DFT results

| compound | space group | theory | theoretical electronic band gap [eV] |
|---|---|---|---|
| Cu2Al3Se | R-3m | r2SCAN meta-GGA | 0.00 |
| HfSn(BO₃)₂ | No. 2 | r2SCAN meta-GGA | 4.28 |
| Si13As9 | C2/m | r2SCAN meta-GGA | 1.20 |
| SnAs₂Te₄ | No. 166 | HSE06 hybrid DFT | 0.42 |